Simulation summary

Crystal & Case & Theory & Remark & Result \\
\hline
interstitial In in amorphous Ta$_{75}$Si$_{25}$ & largest-void insertion with ionic relaxation, mean of the per-site values & RPBE on r2SCAN geometries & the same calculation in r2SCAN missed its lab check; a learned potential made the glass; some hops don't start from their lowest state; single hops understate the barrier to diffusion & barrier of the easiest single hop 1.12 eV; solution energy at the easiest hop's saddle (against bulk In) 3.79 eV \\
interstitial Ge in amorphous Ni$_{50}$Ta$_{50}$ & largest-void insertion with ionic relaxation, mean of the per-site values & PBEsol on r2SCAN geometries & the same calculation in r2SCAN missed its lab check; a learned potential made the glass; single hops understate the barrier to diffusion & barrier of the easiest single hop 1.21 eV \\
interstitial Be in amorphous ZrB$_2$ & largest-void insertion with ionic relaxation, mean of the per-site values & RPBE on r2SCAN geometries & the same calculation in r2SCAN missed its lab check; a learned potential made the glass; single hops understate the barrier to diffusion & barrier of the easiest single hop 1.45 eV; solution energy at the easiest hop's saddle (against bulk Be) 1.14 eV \\
interstitial In in amorphous Zr$_{41}$Si$_{11}$N$_{48}$ & largest-void insertion with ionic relaxation, mean of the per-site values & PBEsol on r2SCAN geometries & the same calculation in r2SCAN missed its lab check; a learned potential made the glass; the glass settled further at some sites; other atoms move most in some hops; single hops understate the barrier to diffusion & barrier of the easiest single hop 0.80 eV; solution energy at the easiest hop's saddle (against bulk In) 1.99 eV \\